{"compound": "GaN(10-10), with one NH2 on each top Ga and one H on each top N", "system": "recoil ejection of Ga(NH2) from the surface, kick along the outward normal to the group Ga(NH2) as a whole, which has 3 Ga-N bonds to the surface and whose Ga lies 2.47 Å below the highest atom, 0.99 nm² cell at 0 K, one trajectory after a recoil of 12.65 eV", "method": "r²SCAN molecular dynamics", "remark": "may be off, as the trajectory didn't conserve energy well", "magnetic moment within the Ga(NH2)'s atomic spheres (at 10.3 fs) [μB]": 0.00, "magnetic moment within the Ga(NH2)'s atomic spheres (at 20.8 fs) [μB]": 0.00, "magnetic moment within the Ga(NH2)'s atomic spheres (at 32.8 fs) [μB]": 0.00, "magnetic moment within the Ga(NH2)'s atomic spheres (at 47.8 fs) [μB]": 0.00, "magnetic moment within the Ga(NH2)'s atomic spheres (at 68.8 fs) [μB]": 0.06, "magnetic moment within the Ga(NH2)'s atomic spheres (at 97.3 fs) [μB]": 0.43}